DFT results

| Formula | Symmetry | Method | Result |
|---|---|---|---|
| orthorhombic Zn3Ir3Mg2 | Amm2, no. 38 | r²SCAN | average partial charge on magnesium by Bader partitioning 1.59 e; average partial charge on iridium by Bader partitioning -1.40 e; average partial charge on zinc by Bader partitioning 0.34 e |
| monoclinic VNpTlO6 | C2, no. 5 | r²SCAN | total magnetic moment per atom 0.11 μB/atom |
| orthorhombic CaSr2N | Immm, no. 71 | r2SCAN+rVV10 | C_abs/V of a small sphere in water (400–700 nm) 22 μm²/μm³; C_abs/V of a small sphere in water (700–1350 nm) 20 μm²/μm³ |
| monoclinic AsTeS3 | P21/c, no. 14 | r2SCAN+rVV10 | average partial charge on arsenic by Bader partitioning 0.86 e; average partial charge on tellurium by Bader partitioning 0.97 e; average partial charge on sulfur by Bader partitioning -0.61 e |
| cubic InCu4Gd | F-43m, no. 216 | r²SCAN | electric field gradient Vzz at Gd -0.03 ×10²¹ V/m²; electric field gradient Vzz at Cu -5.31 ×10²¹ V/m²; (Vxx − Vyy)/Vzz at the Cu site 0.00; Cu quadrupolar coupling constant CQ (absolute value) 28.3 MHz; highest-frequency Cu NQR line 14.1 MHz; electric field gradient Vzz at In -0.11 ×10²¹ V/m² |
| tetragonal RhNi2Nb2 | P4/mbm, no. 127 | r²SCAN | shear modulus of elasticity 103 GPa; Young's modulus 269 GPa; Poisson ratio 0.31; density 9.56 g/cm^3; bulk modulus (K) 233 GPa; universal anisotropy index A^U 0.09 |
| orthorhombic RhSc2Si | Amm2, no. 38 | r²SCAN | real dielectric function ε1(633 nm) -1.7; dielectric loss factor ε″ at 633 nm wavelength 17 |
| monoclinic ReMgSr2O6 | C2/m, no. 12 | r²SCAN | R(450 nm) 18 %; R(550 nm) 14 %; R(633 nm) 12 %; R(650 nm) 11 % |